DFT results

Within DFT (PBE), cotunnite (PbCl2) (Pnma) (+1.2% biaxial strain in the (010) plane) is found to have a hole mass (harmonic mean over directions) of 2.777 m_e, an energy relative to the unstrained cell of 0.626 meV/atom and a mean in-plane stress, positive in tension of 0.289 GPa.